At the r2SCAN ΔSCF level, the (N<sub>O</sub>–Nb<sub>Hf</sub>) defect complex in monoclinic HfO<sub>2</sub> (space group P2<sub>1</sub>/c) (charge 0, on the O site with 4 Hf at 2.14 to 2.25 Å, atom: Hf with 6 O at 2.04 to 2.25 Å and 1 N at 2.19 Å, 2.2 Å from the defect) (remark: such values missed their lab check, which had only other elements; the frozen core may make Hf's shifts 10 to 20% too large) shows a core-level Hf 4f binding-energy shift (relative to the perfect crystal) of -0.29 eV, an initial-state part of the Hf 4f shift (relative to the perfect crystal) of -0.18 eV and a final-state (screening) part of the Hf 4f shift (relative to the perfect crystal) of -0.11 eV.
At the DD-r2SCAN level, the (Ga<sub>Ge</sub>–V<sub>O</sub>) defect complex in tetragonal GeO<sub>2</sub> (in its lowest form at each charge) (remark: not checked against measurements) shows a relaxation volume (charge +1, Fermi level at the valence band top) of 3.7 Å³, a relaxation volume (charge +1, Fermi level at the conduction band bottom) of 12.1 Å³, a slope of the formation energy with tensile biaxial strain in the (001) plane (charge +1, Fermi level at the valence band top) of -58 meV/% and a slope of the formation energy with tensile strain under uniaxial stress along [100] (charge +1, Fermi level at the valence band top) of -15 meV/%.
At the r2SCAN+rVV10 + harmonic transition-state theory on rescaled r2SCAN geometries and vibrations level, migration of the C interstitial in W (space group Pm-3n) (under 1 bar each of CH4 and H2, as if the solution stayed dilute and no compound formed) (remark: the same calculation in r2SCAN missed its lab check on diffusivities) shows a log10 of the permeability in atoms/(m s) (100 °C) of -20.4, a log10 of the permeability in atoms/(m s) (400 °C) of 1.1 and a log10 of the permeability in atoms/(m s) (800 °C) of 11.4.
According to r2SCAN + T-matrix, Si on Zr's site in monoclinic ZrO2 (space group P21/c) (neutral, Si relaxed off the site) (remark: not checked against measurements; the host's anharmonic force constants fit less well than usual) has a lowest resonant phonon-scattering frequency (sharp or broad, from the scattering phase shifts) of 7.5 THz.
At the HSE06 on r2SCAN geometries level, an In atom (bonded to 6 O; 2.53 Å from the defect) at interstitial H (charge -1; as a hydroxyl; nearest metals In at 2.2 Å, In at 2.5 Å, Zn at 2.5 Å, In at 2.9 Å and Zn at 3.2 Å) in In-Zn-O in the amorphous phase (In:Zn at. ratio 2:1) (remark: such values missed their lab check, which had only other elements; a learned potential made the glass; it may ionize in a larger cell; metals trap two of the electrons, and in HSE06 such forms are almost never as stable as charge +1) shows a quadrupole coupling C_Q of ¹¹⁵In of 169 MHz.
At the DFT-r2SCAN level, an In atom (bonded to 5 O; 2.95 Å from the defect) at interstitial H (charge -1; as a hydroxyl; nearest metals Zn at 2.5 Å, Zn at 2.5 Å, In at 2.6 Å, In at 2.9 Å and In at 3.1 Å) in In-Zn-O in the amorphous phase (In:Zn at. ratio 1:1) (remark: not checked against measurements; a learned potential made the glass; it may ionize in a larger cell; metals trap two of the electrons, and in HSE06 such forms are almost never as stable as charge +1; includes a lasting rearrangement of the glass; without the cell's charged background, about 0.2 eV higher per unit of positive charge; with the core hole its sign may differ) shows an initial-state In 1s binding-energy shift (relative to its element's mean in the defect-free film) of 0.06 eV and an initial-state In 1s binding-energy shift (relative to the same atom without the defect) of 0.20 eV.
At the ωB97X-V level, a reaction intermediate of MoOF<sub>4</sub> + Al(C<sub>2</sub>H<sub>5</sub>)<sub>3</sub> → MoO(C<sub>2</sub>H<sub>5</sub>)F<sub>3</sub> + Al(C<sub>2</sub>H<sub>5</sub>)<sub>2</sub>F (ligand exchange, gas phase) (singlet, with both the old and the new bonds) shows a Mo-F distance (bond that the reaction breaks) of 2.05 Å, a Mo-F Mayer bond order (bond that the reaction breaks) of 0.42, a Al-C distance (bond that the reaction breaks) of 2.14 Å, a Al-C Mayer bond order (bond that the reaction breaks) of 0.48, a Mo-C distance (bond that the reaction forms) of 2.49 Å and a Mo-C Mayer bond order (bond that the reaction forms) of 0.58.
According to DFT-r2SCAN, an O atom (bonded to 2 Ga and 1 Zn; 2.82 Å from the defect) at an O vacancy (charge 0; the missing O was bonded to 2 Ga and 1 Zn; nearest metals Ga at 1.4 Å, Ga at 1.5 Å, Zn at 2.1 Å, Zn at 3.1 Å and Ga at 3.1 Å) in Ga-Zn-O in the amorphous phase (Ga:Zn at. ratio 2:1) (remark: such values missed their lab check; a learned potential made the glass) has a quadrupole coupling C_Q of ¹⁷O of 6.10 MHz and a field-gradient asymmetry η of 0.17.
At the HSE06 + transition-state theory with a kT/h prefactor level, a Si dangling bond (backed by three O) near the interface of SiO2 on Si(110) (4.3 Å into the amorphous SiO2 from interface 2, total charge 0, reaction: Si-H + H2O → Si-OH + H2) (remark: one path at one site in one model; may include a change elsewhere in the stack; the reactants have a lower arrangement; not checked against measurements) shows a log10 of the zero-point-corrected forward rate per second (at 125 °C) of 3.7 and a log10 of the zero-point-corrected forward rate per second (at 400 °C) of 7.7.
At the RPBE//rev-vdW-DF2 level, *CH<sub>2</sub>CHCHCH<sub>2</sub> + *O → *CH<sub>2</sub>CHCHCH + *OH on Ir(100) (remark: not checked against measurements) shows a reaction energy (each species adsorbed separately) of -0.24 eV.
At the DFT-r2SCAN level, layered hexagonal GaN alloyed with Sr and Hf (12.5% and 12.5% of the cation sublattice, respectively), flat layers imposed (stress-free, one quasi-random Ga36Sr6Hf6N48 cell) (remark: not checked against measurements) shows a lattice constant a of 3.477 Å and a lattice constant c of 4.816 Å.
According to harmonic transition-state theory on optB88-vdW//rev-vdW-DF2, the reaction SiH3N(CH3)2* → N(CH3)2* + SiH3* on Si-terminated CoSi2(111) precovered with 3.4 acac per nm² (1.49 nm² cell, acac: acetylacetonate) (remark: the same calculation in rev-vdW-DF2 missed its lab check on clean surfaces' barriers; the layer has a lower arrangement that the search missed; the surface itself rearranges; counts from the reactant's rearranged layer; the top may be too high, as its layer is in a higher form than the reactant's; may be too fast, as any rise to the separated fragments isn't counted) has a log10 of the reaction probability per collision from the gas (300 °C, if the layer doesn't block it) of -18.6.
At the RPBE on r2SCAN geometries level, Be-for-Ta substitution in amorphous Ni<sub>50</sub>Ta<sub>50</sub> (mean over sites) (remark: not checked against measurements; a learned potential made the glass; only 2 sites gave a value) shows a substitution energy (against bulk Be and bulk Ta) of -0.03 eV.
At the PBEsol ΔSCF on HSE06 geometries level, an N atom (bonded to 2 Si at 1.74 to 1.75 Å and 1 Al at 1.90 Å; 0.0 Å from the defect's centre; 1.1 Å into the amorphous Si3N4 from the interface at the metal face (0001) of Al0.25Ga0.75N) at an N dangling bond (backed by two Si and one Al) (charge -1; 1.1 Å into the amorphous Si3N4 from the interface at the metal face (0001) of Al0.25Ga0.75N) in a stack of Si3N4 on the polar faces of Al0.25Ga0.75N (remark: atoms' shifts narrowly missed their lab check; one small model of the interface; includes this model's interface dipole) shows a core-level N 1s binding-energy shift (relative to the mean line inside the Al0.25Ga0.75N without the defect) of -1.04 eV, an initial-state part of the N 1s shift (relative to the mean line inside the Al0.25Ga0.75N without the defect) of -1.52 eV and a final-state (screening) part of the N 1s shift (relative to the mean line inside the Al0.25Ga0.75N without the defect) of 0.48 eV.
At the r2SCAN-D4/SMD//B3LYP-D4 level, the aqueous cleavage of the Si-O bond of Si(C(CH3)3)(CH3)2-OSiH3 (a cluster model of a silylated oxide or low-k film) by H3PO4 (3 further explicit waters, etchant at 1 mol/L, direct path with no adduct) (remark: this method missed its lab check) shows a Gibbs energy barrier at 25 °C (largest rise from the reactants or any minimum reached first) of 132.3 kJ/mol and a log10 of the Eyring rate per bond in s⁻¹ (25 °C, 1 mol/L of etchant) of -10.4.
According to r2SCAN+rVV10, the reaction SbH3(g) → SbH2* + H* (dissociative adsorption; SbH2 goes to the In atom and H to the P atom) at the two atoms of one dimer (bare In and bare P) on clean InP(001)-2×4 with mixed dimers (2.77 nm² cell) has a Sb-In distance at the transition state (a bond that the reaction forms) of 3.28 Å, a H-P distance at the transition state (a bond that the reaction forms) of 1.62 Å, a Sb-H distance at the transition state (a bond that the reaction breaks) of 2.19 Å and a lower bound on the transition state's imaginary frequency of 535 cm-1.
At the r2SCAN + T-matrix and Boltzmann transport level, Pb<sub>Zn</sub> in ZnInGaO<sub>4</sub> (space group R3m) (ordered model, charge +2, no free-carrier scattering, 1e20 defects/cm³, averaged over directions) (remark: this method missed its lab check on dopants that give free carriers; the defect's scattering is probably a little low; the real, disordered material conducts heat much less well) shows a lattice thermal conductivity at 200 K of 25.0 W/(m K), a lattice thermal conductivity at 400 K of 12.4 W/(m K) and a lattice thermal conductivity at 600 K of 8.36 W/(m K).
According to binary-encounter-Bethe (BEB) theory on G0W0 levels//ωB97X-D3(BJ), gaseous W(CO)5(SMe2) (name: pentacarbonyl(dimethyl sulfide)tungsten) (remark: not checked against measurements) has a total electron-impact ionization cross section at 50 eV of 29.5 Å², a total electron-impact ionization cross section at 70 eV of 31.7 Å², a total electron-impact ionization cross section at 100 eV of 31.3 Å², a total electron-impact ionization cross section at 200 eV of 25.5 Å², a total electron-impact ionization cross section at 500 eV of 15.3 Å² and a total electron-impact ionization cross section at 1000 eV of 9.35 Å².
At the DFT-r2SCAN level, heavily doped β-Ga<sub>2</sub>O<sub>3</sub> (C2/m) in which Ta occupies 2.5% of the Ga positions (N_Ta = 9.5×10²⁰ cm⁻³) (periodic array of neutral dopants, site beside 6 O, at the undoped r2SCAN lattice, site symmetry m, no spin-orbit coupling) (remark: the same calculation in HSE06 missed its lab check) shows a Fermi level above the valence band edge of 4.064 eV, a rise of the absorption edge of 1.105 eV, an optical effective mass of the electrons of 0.438 m_e and a unscreened plasma energy of 1.73 eV.
At the HSE06 on r2SCAN geometries level, a Ga atom (bonded to 4 O; 2.40 Å from the defect) at an O vacancy holding two H (charge +2; as one H on metal and a hydroxyl; the missing O was bonded to 1 In, 1 Ga and 1 Zn; nearest metals Zn at 1.9 Å, Ga at 1.9 Å, In at 2.3 Å, Ga at 3.3 Å and In at 3.7 Å) in a-InGaZnO (In:Ga:Zn = 3:2:1) (remark: such values missed their lab check; a learned potential made the glass) shows a quadrupole coupling C_Q of ⁷¹Ga of -20.5 MHz.
According to transition-state theory on rev-vdW-DF2//r2SCAN+rVV10, the reaction Si3H8(g) → SiH(SiH3)2* + H* (dissociative adsorption) at two neighbouring top atoms (bare Si and bare Si) on otherwise H-covered Si(111) (1.15 nm² cell) (remark: r2SCAN+rVV10 missed its lab check on barriers; a lower path may exist) has a log10 of the rate constant of crossing the barrier in s⁻¹ (from the adsorbed state, 1000 °C) of 12.3.
According to LC-ωPBE-D3(BJ)/SMD//B3LYP-D4, aqueous In-N scission with HF<sub>2</sub>⁻ as the etching species (InF<sub>2</sub>(H<sub>2</sub>O)-NHIn(OH)<sub>2</sub>(H<sub>2</sub>O) cluster for InN) (3 further explicit waters, etchant at 1 mol/L, a path on which the metal first binds the new group) (remark: this method missed its lab check; the metal has fewer neighbors than in many solids, so may react far more easily than its film; the metal may hold too few waters; ωB97M-V's barriers on metals are below measured ones; forms with a further bridge, which can be much lower, were left out) has a Gibbs energy barrier at 25 °C (largest rise from the reactants or any minimum reached first, even off the path) of 74.2 kJ/mol and a log10 of the Eyring rate per bond in s⁻¹ (25 °C, 1 mol/L of etchant) of -0.2.
At the harmonic transition-state theory on rev-vdW-DF2 level, the splitting of Ta(CH<sub>3</sub>)<sub>3</sub>Cl<sub>2</sub>* into Ta(CH<sub>3</sub>)<sub>2</sub>Cl<sub>2</sub>* and CH<sub>3</sub>* on the aluminum-terminated (110) face of Al<sub>3</sub>Ta already carrying 17.2 adsorbed hydrogen atoms per square nanometer (1.4 nm² cell) (remark: this method missed its lab check on clean surfaces' barriers; the surface itself rearranges; the layer rearranges into a higher form than its reference, and a lower one may exist; the search may have missed a lower arrangement of the layer; may include a further rebuilding of the surface; any barrier to entering the layer is left out; only an estimate, as no saddle converged; may be too fast, as any rise to the separated fragments isn't counted; DFT didn't follow the whole path) shows a log10 of the reaction probability per collision from the gas (300 °C, if the layer doesn't block it) of -9.3.
At the DFT-HSE06 level, the (Al<sub>Mg</sub>–V<sub>Mg</sub>) defect complex in periclase (MgO) (charge +1, spin 1, about C2v symmetry, nucleus: O with 6 Mg at 2.08 to 2.16 Å, 2.93 Å from the atom with the most spin, mean of 4 alike) shows a principal ¹⁷O hyperfine value (smallest in size) of 1.47 MHz, a principal ¹⁷O hyperfine value (middle in size) of 1.49 MHz, a principal ¹⁷O hyperfine value (largest in size) of -6.49 MHz and a core-polarization part of the isotropic ¹⁷O hyperfine coupling of 2.13 MHz.